When LaCeH2Se2 (P-6m2) is calculated with r²SCAN, the total magnetic moment per atom is 0.0 μ_B/atom.

When K3VO4 (potassium vanadium oxide) (I-42m) is calculated with r²SCAN, the valence-band separation Ev1 − Ev2 is 0.00 eV.

We ran r2SCAN+rVV10 shifted to the HSE06 gap on Na2PmErTe4 (P2/m) and found that its long-wavelength index of refraction is 2.64, its high-frequency relative permittivity is 6.96, its n at 589 nm is 3.00, its long-wavelength birefringence is 0.182, its birefringence at 589 nm is 0.340 and its E_onset (direct absorption, α = 1/μm) is 2.70 eV.

We ran r2SCAN+rVV10 on Tl2AgCuSe4 (thallium silver copper selenide) (I-4) and found that its ε1 at 633 nm is 3.5 and its ε2 at 633 nm is 8.3.